Calculated properties

[DFT-PBEsol] RuMoNb₂Ta₂N₆ [P-6]: electronic density of states near the Fermi level (within about 0.4 eV) = 0.566 states/eV per atom
[DFT-PBE] Pt₂Fe₅Ru [Cmmm], strained +2.25% in shear between [100] and [010]: nearest-neighbor distance averaged over all atoms = 2.614 Å, minimum first-shell distance around Pt = 2.609 Å, longest Pt–X distance (X = first-shell neighbor) = 2.698 Å